Task: estimate the HISS result for an atomically thin sheet of In<sub>2</sub>PbF<sub>4</sub> (indium lead fluoride).
Answer: electron affinity χ 2.32 eV

Task: estimate the HSE06 result for trigonal Li<sub>2</sub>ZrF<sub>6</sub> (10-11) (slab thickness = 12.6 Å).
Answer: electron affinity χ 2.71 eV

Task: estimate the HSE12s+SOC result for rhombohedral LaTlSeTe (11-20) [R3m, no. 160] (slab thickness = 6.7 Å).
Answer: electron affinity χ 3.14 eV

Task: estimate the PBEsol result for a (11-20) slab of trigonal AgInTe<sub>2</sub> (silver indium telluride) [P3m1, no. 156] (slab thickness = 6.8 Å).
Answer: electron affinity χ 4.34 eV